[DFT-r2SCAN] monoclinic BiO4Te [#9]: second-order elastic constant C46 = -0.4 GPa
[DFT-r2SCAN] monoclinic calcium dichromate [#4]: second-order elastic constant C11 = 65.5 GPa, second-order elastic constant C12 = 13.3 GPa, second-order elastic constant C13 = 23.1 GPa, second-order elastic constant C22 = 63.9 GPa, second-order elastic constant C23 = 6.9 GPa, second-order elastic constant C33 = 78.3 GPa
[DFT-r2SCAN] Nd4O4Se3 [Amm2]: second-order elastic constant C11 = 167 GPa, second-order elastic constant C12 = 49.9 GPa, second-order elastic constant C13 = 49.4 GPa, second-order elastic constant C22 = 185 GPa, second-order elastic constant C23 = 61.3 GPa, second-order elastic constant C33 = 129 GPa
[DFT-r2SCAN] Ca5(BO3)3F [Cm]: second-order elastic constant C46 = 5.7 GPa
[r2SCAN+rVV10 and r2SCAN] hexagonal MoSe8W3 [#187]: second-order elastic constant C11 = 199 GPa, second-order elastic constant C12 = 43.4 GPa, second-order elastic constant C13 = 11.1 GPa, second-order elastic constant C33 = 48.3 GPa, second-order elastic constant C44 = 16.1 GPa
[r2SCAN+rVV10 and r2SCAN] CaHAsO4·2H2O [Cc]: second-order elastic constant C46 = -2.1 GPa
[DFT-r2SCAN] orthorhombic La3O16V4Y [#21]: second-order elastic constant C44 = 84.6 GPa, second-order elastic constant C55 = 39.2 GPa, second-order elastic constant C66 = 39.0 GPa
[DFT-r2SCAN] monoclinic O5SeW [#9]: second-order elastic constant C11 = 66.3 GPa, second-order elastic constant C12 = 19.3 GPa, second-order elastic constant C13 = 49.7 GPa, second-order elastic constant C22 = 67.7 GPa, second-order elastic constant C23 = 13.7 GPa, second-order elastic constant C33 = 210 GPa